With RPBE//rev-vdW-DF2, we obtain for CH₃N(ads) → CH₂N(ads) + H(ads) on the Pt(111) surface an activation energy from the adsorbed reactant of 1.37 eV.